Formula; Symmetry; System; Functional; Result
Y4Se2S; R-3m; -; r2SCAN+rVV10; "imaginary part of the interband dielectric function at 0.5 eV 73; imaginary part of the interband dielectric function at 0.75 eV 32; imaginary part of the interband dielectric function at 1 eV 23; imaginary part of the interband dielectric function at 1.25 eV 17; imaginary part of the interband dielectric function at 1.5 eV 10; imaginary part of the interband dielectric function at 2 eV 7.0"
VNi4Pt3; I4/mmm; -; DFT (r2SCAN); "CIE L* 87; colour parameter a* 1; b* coordinate in CIELAB colour space 1; CIELAB chroma C* 1"
Mn12Ge4N3; P4/m; -; DFT (r2SCAN); "average QTAIM atomic volume of Mn 11.6 Å^3; average QTAIM atomic volume of Ge 20.3 Å^3; average QTAIM atomic volume of N 10.3 Å^3"
BaNd2CoO5; Immm; -; r2SCAN+U; largest local spin moment inside an atomic sphere, neglecting 4f moments 2.47 μ_B
CsRb2CeF6; P21/c; -; r2SCAN+U; spontaneous magnetization 0.050 T
CsKAgF6; C2; -; DFT (r2SCAN); net spin moment 0.11 μB/atom
Mg2Ir2Zn3; C2/m; 193Ir Mössbauer spectrum; DFT (r2SCAN); δIS (Ir, rel. to Ir metal) -0.52 mm/s
Tb6NiBr10; P-1; -; r2SCAN+rVV10; compression modulus 24 GPa